Computed values

crystal  symmetry  system  functional  remark  log10 of the equilibrium concentration of dissolved Ar in atoms per host atom at 100 °C  log10 of the equilibrium concentration of dissolved Ar in atoms per host atom at 400 °C  log10 of the equilibrium concentration of dissolved Ar in atoms per host atom at 800 °C
Ru  P6₃/mmc, no. 194  Ar interstitial (Arᵢ), argon pressure of 1 bar, provided no compound is formed  r2SCAN+rVV10 on rescaled r2SCAN geometries  not checked against measurements; the small cell strains the interstitial, raising its energy  -197.7  -112.8  -73.4